When F migration at Mo(110) (toward the bulk) (the most weakly bound atom of an adsorbed layer of 5.3 F atoms/nm² (3 per cell), with the others left on the surface, from its most stable site on the surface to that 2.15 to 4.3 Å deep) is calculated with RPBE + harmonic transition-state theory on rescaled rev-vdW-DF2 geometries and vibrations (remark: not checked against measurements; the saddle leads to a state with another adatom moved), the log₁₀(k/s⁻¹) at 200 °C is -51.3, the log₁₀(k/s⁻¹) at 300 °C is -40.3 and the log₁₀(k/s⁻¹) at 400 °C is -32.5.

When one HF molecule in amorphous SiBCN with 8 at.% H (Si28B24N54C8H10 model) is calculated with r²SCAN+rVV10 (remark: not checked against measurements; the glass is a bond-switching model; for the intact gas, which may also react with the glass; may be too low, as a cell with no path isn't counted; in some cells the gas reacts beyond the saddle), the gas permeation barrier, taken as the maximum insertion energy along the easiest path through the glass with respect to the free gas (median of 3 supercells) is -0.13 eV, the ZPE-corrected permeation barrier (highest point on the lowest-barrier path through the glass, relative to the free gas, median of 3 cells) is -0.07 eV, the median diffusion activation energy ED (3 cells, maximum along the most favourable pathway through the glass, measured from the most stable site) is 0.71 eV and the diffusion activation barrier ED with zero-point vibrational energy (deepest well to the highest point on the easiest path through the amorphous matrix, median for 3 cells) is 0.70 eV.

When Zn on Ga's site next to interstitial H in wurtzite GaN (space group P63mc) (charge 0, atom: N with 3 Ga at 1.91 to 1.95 Å and 1 Zn at 1.94 Å, 1.9 Å from the defect) is calculated with r²SCAN ΔSCF (remark: such values missed their lab check), the N 1s XPS chemical shift relative to the defect-free host is -0.27 eV, the N 1s initial-state CLS vs. defect-free bulk is -0.27 eV and the ΔEB(N 1s) due to final-state effects (vs. the pristine host) is 0.00 eV.

When the Si_{Hf}–H_{i} center in HfO2 (space group Pca2_1) (charge -1, C1 symmetry, local vibrational mode: the 6th highest of 6, mainly a stretch of O-Si) is calculated with r²SCAN (remark: its lab check passed, but had no case like this; may lie within the host's longitudinal optical band), the Δω_harm (²⁸Si→³⁰Si at defect Si) is -8.6 cm^-1 and the change in harmonic vibrational frequency on ¹⁸O labelling of one ¹⁶O lying 1.67 Å from the Si of the defect is -25.1 cm^-1.

We ran rev-vdW-DF2 on the dissociation step *CCCC → *CCC + *C on the (111) facet of Rh and found that its C···C distance in the TS, breaking bond is 2.04 Å, its absolute value of the transition-state imaginary frequency, frozen slab is 381 cm^-1, its Bader charge on the adsorbate in the transition state (net) is -0.98 e and its ΔZPE‡ (forward) is -0.04 eV.

We ran r²SCAN+rVV10//rev-vdW-DF2 on the decomposition of surface-bound Ru(CH2CHCHCH2)(CO)3 to surface-bound Ru(CH2CHCHCH)(CO)3 and hydrogen adatom on Ru(0001) (remark: the same calculation in rev-vdW-DF2 missed its lab check) and found that its barrier height from the adsorbed reactant to the transition state is 0.30 eV and its TS energy vs. gas-phase reactant is -4.58 eV.

When a Ga dangling bond (backed by three N) with Si in place of the Ga near the interface of Al2O3 on Al0.25Ga0.75N(0001) (in the Al0.25Ga0.75N, 0.8 Å away from interface 1 with Al2O3, gallium face (0001)) is calculated with HSE06 (remark: one site in one model; the defect moves or rebonds away from this site; its depth differs with its charge), the net spin polarization N↑ − N↓ in charge state +2 is 0.00 μB, the nearest-neighbour distance of the Si atom (Si–N), q = +2 is 1.757 Å and the IAO charge of the Si atom, charge state +2 is 1.47 e.

We ran HSE06 on r²SCAN geometries on a Ga atom (bonded to 5 O; 3.58 Å from the defect) at interstitial H (charge -1; as H on metal; nearest metals Ga at 1.5 Å, Ga at 1.9 Å, Ga at 2.9 Å, Ga at 3.2 Å and Ga at 3.3 Å) in amorphous Ga2O3 (remark: such values missed their lab check; a learned potential made the glass; usually not the lowest form at this charge) and found that its ⁷¹Ga quadrupole coupling C_Q (eQV_zz/h) is 14.5 MHz.

We ran r²SCAN+rVV10 on monoclinic (P21/c) HfO2 with N on 3.12% of the anion sites and compensating vacancies on 1.56% of the O sites (stress-free, Hf32O61N2 cell) (remark: not checked against measurements) and found that its theoretical E_gap (counting any defect levels) is 4.03 eV.

We ran HSE06 on P21/c Hf0.5Zr0.5O2 with 12.5% of the cations replaced by Fe, charge-balanced by O vacancies at 3.12% site concentration (fully relaxed, single Hf14Zr14Fe4O62 SQS) (remark: not checked against measurements) and found that its theoretical E_gap (counting any defect levels) is 3.76 eV.

We ran ωB97M-V//ωB97X-D3(BJ) on electron-induced heterolytic cleavage of gas-phase PtH into the Pt cation and the H anion (remark: not checked against measurements) and found that its 0 K thermochemical threshold energy is 11.33 eV.

When gaseous Ga2(NEt2)2(tBu)Cl3 (from the crystal with space group P21/c, 4 formula units per primitive cell) is calculated with rev-vdW-DF2, the dipole moment is 3.39 D, the mean Ga-Cl bond length is 2.189 Å, the mean Ga-C bond length is 2.007 Å and the mean Ga-N bond length is 2.031 Å.

When Al–Cl bond cleavage (Al(N(CH3)2)3Cl* → Al(N(CH3)2)3* + Cl*) on the Al/Rh termination of RhAl(110) is calculated with RPBE//rev-vdW-DF2, the barrier height from the adsorbed reactant to the transition state is 0.64 eV.

When the gas-phase dissociation SbH2(OEt)⁺ → SbH2 + OEt⁺ (rearranged) is calculated with ωB97M-V//ωB97X-D3(BJ) (remark: not checked against measurements), the D(0 K) is 0.04 eV.

When an isolated pair of neutral H and Ni atoms (lowest electronic state found, spin-unrestricted) is calculated with scalar-relativistic r²SCAN, the number of unpaired electrons (nα − nβ) at r = 1.2 Å is 1.

We ran PBE0-D3(BJ)//ωB97X-D3(BJ) on gaseous Bi(OH)2 (name: dihydroxobismuth) (remark: not checked against measurements) and found that its vertical ionization potential is 7.90 eV, its IP_ad is 7.52 eV, its vertical EA is 1.01 eV, its adiabatic EA is 1.29 eV and its vertical electron detachment energy of the anion is 1.44 eV.

When SiHOC(CH3)(CHC(CH3)(O)) adsorbed on Ni/Si-terminated NiSi(010) (axes b < a < c) is calculated with RPBE//rev-vdW-DF2 (remark: the same calculation in rev-vdW-DF2 missed its lab check), the formation energy referenced to gas-phase CH4, H2O, SiH4 and H2 is 5.03 eV.

We ran transition-state theory on optB88-vdW//r²SCAN+rVV10 on the reaction NH2* + BuPO3H2 → O2P(OH)Bu* + NH3 (BuPO3H2 = butylphosphonic acid) on AlN(0001) with θ(NH2) = 0.75 and θ(NH3) = 0.25 per top-layer Al atom (supercell area 1.00 nm², p_gas = 10 Pa) (remark: r2SCAN+rVV10 missed its lab check on sticking probabilities; a higher saddle may lie on the way; the polar slab has an unscreened field; with estimated vibrations) and found that its log10(r_net / s⁻¹) per site at 150 °C, competing reactions neglected is -27.9, its log10(r_net / s⁻¹) per site at 250 °C, competing reactions neglected is -23.1, its log10(r_net / s⁻¹) per site at 350 °C, competing reactions neglected is -19.8 and its log10(r_net / s⁻¹) per site at 450 °C, competing reactions neglected is -17.4.

We ran ωB97M-V//ωB97X-D3(BJ) on the gas-phase dissociation AlBr3(thf)⁺ → AlBr3 + THF⁺ (thf: tetrahydrofuran) (remark: not checked against measurements) and found that its D(0 K) is 1.62 eV.

When gaseous MgH(vinyl) (name: hydrido(vinyl)magnesium) is calculated with ωB97X-D3(BJ), the r(Mg-H) (center to ligand) is 1.701 Å, the r(Mg-C) (center to ligand) is 2.069 Å and the angle C-Mg-H is 178 degrees.

When defect complex of an oxygen vacancy and an added nitrogen atom near the a-SiO2/a-InGaZnO4 heterointerface (model 2) (0.4 angstroms inside the SiO2 (amorphous) from interface 1) is calculated with HISS (remark: one site in one model; shallow levels aren't counted), the q(EF = E_VBM), a-InGaZnO4 is 1 e and the stable charge q with the Fermi energy at the amorphous InGaZnO4 conduction-band edge is -1 e.

We ran rev-vdW-DF2 on an adlayer of C6H6 on Si-terminated C49-TiSi2(021) (axes a < c < b) (1.9 nm² cell) (remark: not checked against measurements; the surface itself rearranges; at best metastable in rev-vdW-DF2; a forced packing, past saturation) and found that its E_ads per adsorbate at 3.2 nm⁻² (average, negative = bound) is -0.24 eV.

When GaAs (F-43m) with Si on 1.56% of the Ga sites (3.4×10²⁰ cm⁻³) (periodic array of neutral dopants, at the undoped r2SCAN lattice) is calculated with r²SCAN (remark: the same calculation in HSE06 missed its lab check), the spin–orbit coupling (SOC) correction to the optical mass for rigid-band filling of the pure host to the same electron density is 1 %.

When a Cl atom (in Cl4Ta; bonded to Ta; accepting an H bond from O; one of 2 alike) of reacted TaCl5 (split into Cl4Ta (on In and O) and Cl (on Ga)) on amorphous InGaZnO4 surface at a coverage of 6.9 OH per nm² (coverage = 0.86/nm2) is calculated with r²SCAN ΔSCF on r²SCAN+rVV10 geometries (remark: not checked against measurements; one small patch, and a learned potential made the glass; the surface is metastable, as it has a lower form; other products may be lower), the ΔEB(Cl 2p3/2) vs. the mean for inequivalent Ta-bound Cl in TaCl5(g) is -2.44 eV, the initial-state part of the Cl 2p3/2 shift (relative to Cl bonded to Ta in gaseous TaCl5, the mean over its unlike such atoms) is -1.54 eV and the final-state (screening) part of the Cl 2p3/2 shift (relative to Cl bonded to Ta in gaseous TaCl5, the mean over its unlike such atoms) is -0.90 eV.

We ran a collision-limit estimate on PBE0-D3(BJ) on the gas-phase reaction Mo(NtBu)2(OtBu)2 → Mo(NtBu)2(OtBu) + OtBu (remark: not checked against measurements) and found that its upper-bound log10 k(p→∞) at 200 °C, with k in s⁻¹ is -20.6, its upper-bound log10 k(p→∞) at 300 °C, with k in s⁻¹ is -13.2 and its upper-bound log10 k(p→∞) at 400 °C, with k in s⁻¹ is -7.9.

We ran RPBE-D3//r²SCAN+rVV10 on Sn(NMe2)4 adsorbed on chlorinated rutile TiO2(110), with 2.6 terminal Cl and 2.6 bridging Cl per nm² (non-dissociative adsorption, θ = 0.87 nm⁻²) (remark: not checked against measurements; the gap nearly closes, so it's sensitive to the cell and method; depends on the slab's thickness; a bond of the surface opens) and found that its adsorption energy E_ads (negative = exothermic) is -1.28 eV.

We ran r²SCAN-D4//ωB97X-D3(BJ) on the gas-phase dissociative ionization e⁻ + IrOCl → IrCl + O⁺ + 2 e⁻ (remark: not checked against measurements) and found that its 0 K thermochemical threshold energy is 19.23 eV.

When a zero-bias junction of w-Al0.67Sc0.33N(0001) with Ti-terminated TiN(111) on both sides (8 cation planes thick, ordered alloy with zigzag chains of the rarer cation, rock-salt TiN strained to fit the film, abrupt single-domain model, with 1/3 N removed for each outermost cation at its top interface, polarized away from the top interface) is calculated with r²SCAN+rVV10 (remark: not checked against measurements; the electrode is strained by up to 5.6%), the zero-field out-of-plane polarisation of the structure at the film centre, referenced to the layered hexagonal structure is 113.3 μC cm⁻², the mid-film electric displacement is 117.3 μC cm⁻² and the out-of-plane strain at the film center relative to bulk with the same in-plane lattice parameters is 0.9 %.

When the reaction CNH2* → CNH* + H* on Sc/Si-terminated ScSi(010) (axes c < a < b) is calculated with harmonic transition-state theory on rev-vdW-DF2 (remark: this method missed its lab check on barriers), the log₁₀(k_−1/s⁻¹), reverse step, per site with θ = 1 for each reacting adsorbate, T = 300 °C is -0.3.

When the Si_{i} defect in β-Si3N4 (charge -1, spin 1/2, about Cs symmetry, nucleus: N with 3 Si at 1.74 to 1.76 Å, 3.07 Å from the atom with the most spin, mean of 2 alike) is calculated with HSE06, the local p-channel spin population (PAW-sphere projection) is 0.009 electrons.

We ran r²SCAN with HSE06 band edges + a polaron self-interaction correction on the Gd_{In} defect in ordered In0.125Al0.875N (space group Cm) (ordered phase of the alloy) (remark: the host's gap may be too narrow; 4f levels left out) and found that its charge-state transition level (+/0) referenced to the VBM is 0.67 eV and its donor ionization energy (+/0) is 3.86 eV.

When gaseous HfH⁻ (triplet, anion of: hafnium monohydride) is calculated with B2GP-PLYP-D3(BJ)//ωB97X-D3(BJ) (remark: the singlet is spin-contaminated, so the true gap is probably about twice this), the E(singlet) − E(triplet) is 0.11 eV.